Task: estimate the rev-vdW-DF2 result for a bilayer of GaSe-type GaInS2 (S-Ga-In-S from the bottom) on HfSe2 midway between AbC AbbA and AbC BccB stacking (anion positions in capital letters, lowest plane first, strained to remove the lattice mismatch) (remark: not checked against measurements).
Answer: change in electrostatic potential from the bottom vacuum to the top vacuum -318.5 mV

Q: What does rev-vdW-DF2 give for a bilayer of GaSe-type Ga2SSe (S-Ga-Ga-Se from the bottom) on GaS midway between AbbA BaaB and AbbA CbbC stacking (anion positions in capital letters, lowest plane first, strained to remove the lattice mismatch) (remark: not checked against measurements)?
A: The change in electrostatic potential from the bottom vacuum to the top vacuum is 249.5 mV.

Task: estimate the rev-vdW-DF2 result for ZrSSe on SnS₂ with the S plane at the interface (S-Zr-Se upward), AbC AbC stacking (anion positions in capital letters, lowest plane first, strained to remove the lattice mismatch) (remark: not checked against measurements).
Answer: change in electrostatic potential from the bottom vacuum to the top vacuum 43.5 mV, in-plane rigid-layer mode frequency 19.3 cm^-1 and interlayer breathing mode of rigid layers 35.2 cm^-1

Task: estimate the optB86b-vdW result for a bilayer of SnSSe (S-Sn-Se from the bottom) on GaSe in AbbA AbC stacking (anion positions in capital letters, lowest plane first, strained to remove the lattice mismatch) (remark: not checked against measurements).
Answer: change in electrostatic potential from the bottom vacuum to the top vacuum 266.6 mV